DFT results

formula & space group & system & theory & mean electron mass [m_e] \\
\hline
ZrWO5 & I4mm & - & LDA & 0.41 \\
In3GaO6 & R3 & +1.5% biaxial strain in the (0001) plane & GGA-PBEsol & 0.16 \\
SrAl2ZrO6 & P4/mmm, #123 & - & r²SCAN & 0.65 \\
ordered GeS0.25Se0.75 & Cm, #8 & - & GLLB-SC & 0.26 \\